DFT results

r2SCAN gives Sc2ZrGaC in P4/mmm an enthalpy of formation of -0.78 eV/atom.
optB88-vdW gives Na4AuIBrCl in No. 10 an enthalpy of formation of -1.41 eV/atom.
rMS-RPBEl predicts that Sc2Co2MnRuGe4 in No. 21 (remark: not the ground state; doubtful: it includes the strain energy of another functional's geometry) has an enthalpy of formation of -0.51 eV/atom.
N12 predicts that TiVPd2Si4 in No. 123 has a cell volume per atom of 13.5 Å³/atom.